Formula & Space group & Case & Method & Computed bandgap energy [eV] & expt. \\
\hline
InAsO4 & No. 152 & - & HSE03 & 3.95 & - \\
Sc2GaAlS6 & R3 & -2% uniaxial strain along [0001] & B3LYP & 2.76 & - \\
Ag2Na2Cl3Br & Pmm2 & - & PBEsol+D3(BJ) & 2.00 & - \\
Zr3CN2 & No. 12 & - & LDA & 0.00 & - \\
WMo3Se2Te6 & P3m1 & +1.5% uniaxial strain along [0001], other dimensions held & rev-vdW-DF2 & 0.28 & - \\
Pb4S2SeTe & No. 160 & (0001) in-plane biaxial strain of -3%, no out-of-plane cell relaxation & PBEsol & 0.16 & - \\
TaNbAsP & No. 44 & - & optB86b-vdW & 0.00 & - \\
cubic perovskite BaTiO3 & - & - & PBE & 1.83 & band gap = 3.41 eV (thermal gap from high-temperature equilibrium conductivity (above 600 C), conductivity minimum vs PO2) \\
tetragonal BaO2 & No. 139 & +3.6% shear, axes [001] and [100] & PBE & 2.34 & - \\
ZrWMo2N4 & No. 10 & under 1.5 GPa & AM05 & 0.00 & - \\
CoNi3Ge2Si2 & No. 6 & (001) in-plane biaxial strain of +1.5%, no out-of-plane cell relaxation & r2SCAN & 0.00 & - \\
CaCdF4 & No. 65 & - & PBE0 & 7.40 & - \\